interstitial H near the Si3N4/GaN(1-100) interface, 0.0 Å into GaN from interface 2, charge +1 configuration bonded to 1 N, charge -1 configuration bonded to 1 Si by TASK (remark: one site in one model; its depth differs with its charge; the same calculation in HSE06 missed its lab check) => transition level above valence band of GaN (+1/-1) 3.04 eV
vacancy on the Ga site near the interface of Al2SiO5 and GaN (0001), 6.1 Å into the GaN from interface 1 (Ga-face (0001) GaN against Al2SiO5), site bonded to 4 N by DFT-r2SCAN (remark: one site in one model; the same calculation in HSE06 missed its lab check) => transition level above valence band of GaN (0/-1) 0.98 eV, transition level above valence band of GaN (-1/-2) 1.37 eV, transition level above valence band of GaN (-2/-3) 1.78 eV
oxygen vacancy near the interface of (1-100)-oriented GaN with SiO2, 1.5 Å from interface 1 in a-SiO2, coordinated by 2 Si by DFT-r2SCAN (remark: one site in one model; one charge is only metastable; the defect moves or rebonds away from this site; a nearby site is lower; a lower state of another sort isn't counted; the same calculation in HSE06 missed its lab check) => transition level above valence band of GaN (+2/+1) 3.56 eV
a Ga vacancy with added H near the interface of Al2O3 on GaN(0001), 3.4 Å into the GaN from interface 1, the Ga face, (0001), of GaN against Al2O3 by DFT-HSE06 (remark: one site in one model; a metastable level; the defect moves or rebonds away from this site; includes a wider rearrangement of the stack; this method missed its lab check) => transition level above valence band of GaN (+3/+2) 1.68 eV, transition level above valence band of GaN (+2/+1) 2.35 eV